crystal & symmetry & system & method & remark & result \\
\hline
ScGe(001) (Cmcm) contact to Sb₂TeSe₂(0001) (R3m) & - & - & r2SCAN+rVV10 with HSE06 band edges & this method failed a lab check: a barrier's change between two metals on one substrate & hole barrier 0.713 eV \\
BaSrTi₂O₆(100) (I4mm) [perovskite (110)] on an AlSb(110) (F4̄3m) substrate & - & - & r2SCAN+rVV10 with HSE06 band edges & - & valence offset (film less substrate) -3.08 eV; conduction offset (film less substrate) -1.33 eV \\
film of ZrGe₂(010) (Cmcm) on SrS(100) (Fm3̄m) & - & - & r2SCAN+rVV10 & this method failed a lab check: work of separation & work of separation 0.847 J/m² \\
monolayer GaTe on Sc(0001) & - & - & r2SCAN+rVV10 & the sheet didn't stay whole & unrelaxed work of separation 2.86 J/m²; spacing 2.32 Å; work function of the contact 3.52 eV; change of vacuum level on adding the sheet 0.911 eV \\
Nb(100) (Im3̄m) contact to SrO(100) (Fm3̄m) & - & - & r2SCAN+rVV10 with HSE06 band edges & this method failed a lab check: a barrier's change between two metals on one substrate & electron barrier 0.568 eV; hole barrier 4.21 eV \\
TaNiB & Pnma & - & r2SCAN meta-GGA & - & energy given off on taking up solid Al 1.11 eV per Al atom; mass that the first step takes up as Al 10.8 % \\
TaSi₂(101̄1) (P6₄22) contact to AlN(101̄0) (P6₃mc) & - & - & r2SCAN+rVV10 with HSE06 band edges & this method failed a lab check: a barrier's change between two metals on one substrate & electron barrier 2.73 eV; hole barrier 2.92 eV \\
film of Fe(100) (Im3̄m) on GaAs(100) (F4̄3m), coincidence cell 2 & - & - & r2SCAN+rVV10 & - & shortest distance across 2.34 Å; interface dipole -1.54 eV \\
infinite-layer SrCuO₂ & - & partner: Pt(111) & a learned potential, on a structure that it relaxed and DFT didn't & - & work of adhesion to Pt(111) by a learned potential, on a structure that it relaxed and DFT didn't 1.61 J/m²; wetting ratio with Pt(111) by a learned potential, on a structure that it relaxed and DFT didn't 0.37; energy of the interface with Pt(111) by a learned potential, on a structure that it relaxed and DFT didn't 2.12 J/m² \\
TmNi2OsBe2 & Cmmm & species: Mg, start: crystal & DFT-LDA & - & mass that the first step takes up as Mg 4.4 % \\
Pnma GeSe(100) on Pnma SnS(100) & - & - & r2SCAN+rVV10 & - & work of separation 0.524 J/m²; shortest distance across 3.45 Å; interface dipole 0.0257 eV \\
CaMoO₄(001) (I4₁/a) on a GeAsSe(001) (Pnna) substrate & - & - & r2SCAN+rVV10 with HSE06 band edges & - & valence offset (film less substrate) -2.25 eV; conduction offset (film less substrate) 0.295 eV \\